Calculated properties

formula	space group	functional	field gradient Vzz (Rh) [×10²¹ V/m²]	field gradient's asymmetry (Rh)	field gradient Vzz (O) [×10²¹ V/m²]	field gradient's asymmetry (O)	quadrupole coupling size (O) [MHz]	highest NQR line (O) [MHz]
monoclinic lanthanum rhodium gold oxide La3RhAuO	P21/m	r2SCAN	3.57	0.63	0.34	0.99	0.214	0.057